First-principles data

Q: What does DFT (r2SCAN) give for monoclinic Y2PdGe(001) surface (space group P2_1/m) (14.5 Å slab)?
A: The γ_surf is 1.31 J/m².

Q: What does DFT (r2SCAN) give for orthorhombic V8Ni7Rh (space group Imm2) (remark: doubtful: the cell and its end members may not have kept one structure)?
A: The ΔE_mix vs. Cmmm VRh and Cmmm VNi is 12.14 meV/atom.

Task: estimate the hybrid DFT (HSE06) result for neutral Li in an interstitial position in elpasolite Rb2NaInF6 (30-atom supercell, elemental reference states) (remark: doubtful: it includes the strain energy of another functional's geometry).
Answer: E_f 1.03 eV

Task: estimate the DFT (r2SCAN) result for neutral Mn on the Hf site in cubic HfTiMn4 (space group F-43m) (24-atom simulation cell) (remark: doubtful).
Answer: spin polarisation of the electronic states near the Fermi level 39.79 %